Simulation summary

We ran r2SCAN+rVV10 on Si(OEt)4 adsorbed on fluorinated α-Al2O3(0001), with 15.3 bridging F per nm² (coverage 0.73 per nm², intact) and found that its closest nonbonded contact between adsorbate O and surface Al is 3.40 angstrom.